Calculated properties

In₂PAs (P4̄m2)
functional: DFT (PBEsol)
softest optical mode frequency at q = 0 (negative if unstable): 47.83 1/cm

CdZn5 (P-62m)
functional: PET-OMat-S (machine-learned potential)
softest optical mode frequency at q = 0 (negative if unstable): 81.31 1/cm